Computed values

Crystal  Symmetry  System  Method  Remark  Result
Sr2BiTaO6  Pmm2  at 2 GPa  GGA-PBEsol  doubtful  hole mass (harmonic mean over directions) 1.188 m_e
GeSb2Se2Te2  -  2D sheet  HSE06@PBE  doubtful: the step to a band edge, which was taken from another method's bands, may not hold here  theoretical band gap 0.9 eV
Pb2SnZr3O9  P-3m1  -  GGA-PBEsol  -  theoretical smallest direct gap 2.158 eV
VCrO2F2  C2/c  -  PBE+U  -  largest spin moment on one atom 2.980 μB
Au4In3Sn  Pmm2  +3% biaxial strain in the (010) plane, other dimensions held  revTPSS  doubtful: the k-mesh, or the interpolation on it, may be too coarse  density of states within about 0.2 eV of the Fermi level 0.330 states/eV per atom
Pb2ZrTiO6  Fm-3m  at 5 GPa  mBJ  -  theoretical band gap 3.1 eV
ThCr2Si2-type LaCo2P2  -  +1% biaxial strain in the (110) plane  GGA-PBEsol  -  volume 16 Å³ per atom
GaB5N4P2  Amm2  at 4.5 GPa  HSE06@PBE  -  theoretical smallest direct gap 1.021 eV
ordered RuSn0.25Si0.75  R3  -  GGA-PBE  doubtful: it includes the strain energy of another functional's geometry  formation energy -0.4 eV per atom
MgCdZnO3  Cm  Cm order with 50% unlike pairs  HSE06@PBE  -  theoretical band gap 2.4 eV
HfS2  -  sheet  MS2  -  electron affinity 5.1 eV
HfMoN2  P-6m2  at 10 GPa  GGA-PBEsol  -  density of states within about 0.2 eV of the Fermi level 0.286 states/eV per atom; mean Fermi velocity 2.566 10⁵ m/s
Nb2MoReS8  Pmm2  -0.8% uniaxial strain along [100]  PBE+D3(BJ)  -  theoretical band gap 0.0 eV
Ti3Pt3GeSi2  P-6  -  MACE-MPA-0+D3(BJ) (machine-learned potential)  -  volume 15 Å³ per atom
PbGeCS  P3m1  -  PBE+D3(BJ)  -  volume 20 Å³ per atom
Rb2AgTaS4  Fddd  -  GGA-PBE  -  hole mass (harmonic mean over directions) 1.629 m_e
Li2Ca2Mg2O5  P-3m1  -  MACE-MPA-0 (machine-learned potential)  -  bulk modulus 118 GPa
SbGaSe2Te  Cm  -  r2SCAN+D3(BJ)  -  density of states within about 0.2 eV of the Fermi level 0.130 states/eV per atom
Ag2P2S3Te3  Cm  -  MACE-MPA-0 (machine-learned potential)  -  volume 27 Å³ per atom
ordered Ga1.5Al0.5O3  Cm  -0.75% uniaxial strain along [001]  GFN1-xTB (tight binding)  -  volume 11 Å³ per atom
SrGd2Ta2O9  Cmc2_1  -  PBE+U  -  largest spin moment on one atom 6.840 μB
tetragonal K2SnBr6  -  +1.2% biaxial strain in the (001) plane  PBE+D3  -  volume 34 Å³ per atom
Pb3Se2Te  P-3m1  -0.75% biaxial strain in the (0001) plane  r²SCAN  -  theoretical smallest direct gap 0.782 eV
BaSrZr2O6  Amm2  +4.5% shear strain between [010] and [001]  SevenNet-l3i5+D3(BJ) (machine-learned potential)  -  energy relative to the unstrained cell 6.653 meV/atom; shear stress 3.216 GPa
Ca6SnSiN2  Fm-3m  -  SCAN  -  theoretical band gap 0.0 eV
ordered Mg0.2Zn0.8O  C2/m  -1.5% biaxial strain in the (001) plane  rigid-ion Morse (force field)  -  energy relative to the unstrained cell 4.983 meV/atom; mean in-plane stress, positive in tension -5.989 GPa
YCuTe2  P3m1  -1.2% biaxial strain in the (10-10) plane  PET-MAD-S 1.6+D3(BJ) (machine-learned potential)  -  energy relative to the unstrained cell 2.481 meV/atom; mean in-plane stress, positive in tension -1.210 GPa
BaSrNI  R3m  -  GGA-PBE  -  elastic constant C33 73.41 GPa; elastic constant C44 18.96 GPa; Poisson's ratio (Hill average) 0.277; longitudinal speed of sound in a polycrystal 3.581 km/s; transverse speed of sound in a polycrystal 1.987 km/s; elastic Debye temperature 211.0 K
Sc2AlN3  P-3m1  -1.2% uniaxial strain along [0001]  GGA-PBE  -  lattice constant a 3.112 Å; lattice constant c 7.463 Å; density 4.217 g/cm³; mean distance to the nearest neighbour 2.169 Å; shortest distance from Al to its first shell of neighbours 2.117 Å; longest distance from Al to its first shell of neighbours 2.117 Å
WGeSi  I4mm  at 6 GPa  r²SCAN  -  density of states within about 0.2 eV of the Fermi level 0.094 states/eV per atom
GeVCSn  R3m  at 2 GPa  DFT-LDA  -  density of states within about 0.2 eV of the Fermi level 0.592 states/eV per atom; mean Fermi velocity 5.154 10⁵ m/s
ordered AlP0.5Sb0.5  P3m1  -  PET-MAD-S 1.6 (machine-learned potential)  without LO-TO splitting  highest zone-center phonon frequency 404 cm⁻¹